vdW-DF-cx run on fcc argon in Fm3̄m, at a pressure of 1.5 GPa finished: atomic volume = 32 Å^3/atom
PET-MAD-S 1.6 (machine-learned potential) run on Al2 Ga1 La2 Sn1 in P6̄m2, P6̄m2 atomic arrangement with 62% mixed pairs finished: atomic volume = 26 Å^3/atom
DFT-PBEsol run on HgInGa4S8 in P-42m, on the lattice of HgInGa4Se8 finished: density of states N(E) averaged over approximately E_F ± 0.4 eV = 0.246 states/eV per atom
DFT-PBEsol run on Bi1 Ga2 Ir4 Nb4 Sb1 in I4̄, shear strain of +4.5% between the [110] and [001] directions finished: m_h* (harmonic average over directions) = 0.423 mₑ, strain energy E_s = 9.278 meV atom⁻¹, stress in shear = 3.477 GPa
PET-OMat-S (machine-learned potential) run on Au1 Ni2 in P3̄m1, lattice parameters set to Rh₂Au values finished: Hill shear modulus = 25.98 GPa, VRH Young's modulus = 68.60 GPa, elastic tensor component C11 = 141.1 GPa, elastic tensor component C12 = 78.28 GPa, elastic tensor component C13 = 32.95 GPa, elastic tensor component C33 = 66.72 GPa
DFT-r2SCAN run on Mg4 Pb3 Sn1 Sr4 in Pm, lattice parameters set to Sr₄Mg₄Ga₃Sn values finished: ⟨d_NN⟩ = 3.051 Å, average distance from the Pb site to its first coordination shell = 3.161 Å
MACE-MPA-0 (machine-learned potential) run on Chevrel-phase Mo₃S₄ finished: formation energy from the elements = -0.7 eV atom⁻¹
DFT (LDA) run on Hf3 N6 W1 Zr2 in P3m1 finished: density of states N(E) averaged over approximately E_F ± 0.4 eV = 0.374 states/eV per atom
DFT-PBEsol run on TiAu2 in P6/mmm finished: compression modulus = 174 GPa
r²SCAN+D3(BJ) run on C₆H₁₆Al₂Cl₄N₂ in P1̄, +0.5% strain applied along the [010] axis finished: atomic volume = 11 Å^3/atom
PET-MAD-S 1.6 (machine-learned potential) run on Ga3 In3 P1 Sb5 in Pmm2, biaxial ε_∥ = -1.2%, (001) plane finished: strain energy E_s = 1.865 meV atom⁻¹, mean biaxial stress (tension positive) = -1.015 GPa
DFT (LDA) run on Pb3 S2 Se2 Sn1 in Pmm2, +0.5% strain applied along the [100] axis finished: calculated electronic band gap = 0.0 eV
DFT-PBEsol run on Mg4 S2 Se1 Te1 in P3m1 finished: ε_s = 8
DFT-PBEsol run on Bi1 Te3 Y4 in P2/c finished: density of states N(E) averaged over approximately E_F ± 0.4 eV = 0.502 states/eV per atom, relative energy vs. I4/mmm ordering = 1.253 meV atom⁻¹
CHGNet 0.3.0 (machine-learned potential) run on Ru7 Ti2 in Fmmm, [001] axis strained by +1.5%, remaining dimensions unchanged finished: strain energy E_s = 3.024 meV atom⁻¹, σ_uniaxial (tensile > 0) = 4.343 GPa
r²SCAN+rVV10 run on CH₄P₂O in P4̄2₁m, at a pressure of 3 GPa finished: effective mass of electrons = 1.01 mₑ